DFT results

At the r2SCAN meta-GGA level, B19 nitinol shows a magnetization M of 0.00 μ_B/atom. At the r2SCAN meta-GGA level, Ni3ZnB (Pm-3m) shows a magnetization M of 0.00 μ_B/atom. At the r2SCAN+U level, Co4ZnO5 (I-4m2) shows a magnetization M of 0.00 μ_B/atom. According to r2SCAN meta-GGA, CoZr2Hf6 (Amm2) has a magnetization M of 0.00 μ_B/atom. According to DFT (PBE), VTiY2O6 (P21/c) has a magnetization M of 0.00 μ_B/atom. According to rev-vdW-DF2, Cs2KGaAs2 (Ibam) has a magnetization M of 0.00 μ_B/atom. At the DFT (PBEsol) level, silver iodate (AgIO3) (C2) shows a magnetization M of 0.00 μ_B/atom. According to r2SCAN meta-GGA, HfCrB4 (Pbam) (remark: the magnetic order is undecided) has a magnetization M of 0.20 μ_B/atom.